We ran PBEsol on HSE06 geometries on a vacancy–sulfur defect pair (V_O–S_O) in alpha-quartz SiO2 (charge -1, spin 1/2, about C1 symmetry, nucleus: S with 2 Si at 2.07 to 2.15 Å, part of the defect, 2.15 Å from the atom with the most spin) (remark: a lower, rearranged state exists) and found that its ³³S nuclear quadrupole coupling constant is -19.9 MHz and its N↑ − N↓ in the atom's Voronoi cell is 0.035 electrons.